formula & symmetry & method & volume [Å³/atom] \\
\hline
LaFeBi & Pnma & GGA-PBE & 25.0 \\